Simulation summary

Calculations on the removal of one surface atom as SiF2(g) on Si(111) surface with every top-layer Si capped by one OH, after 2.6 OH per nm² are exchanged for F (1.15 nm² cell) with RPBE//r2SCAN+rVV10 (remark: not checked against measurements; an upper bound) yield a removal energy at the easiest site found, with any ligands taken from the surface of 3.83 eV.

With HSE06//r2SCAN+rVV10, we obtain for the removal of one surface atom as H2O(g) on initially bare rutile GeO2(110), after adsorbing 3.7 HCl per nm² (1.07 nm² cell) (remark: not checked against measurements; an upper bound; sensitive to the slab's thickness) a removal energy at the easiest site found, with any ligands taken from the surface of 3.03 eV.